First-principles data

formula; case; method; remark; computed undoped host band gap [eV]
Ga-substituted diamond (Fd-3m, Ga/(Ga+C) = 3.12%, Ga content 5.5×10²¹ cm⁻³); periodic dopants in charge state q = 0, undoped lattice parameters from r2SCAN, w/o SOC; LAK on r2SCAN geometries; not checked against measurements; 4.751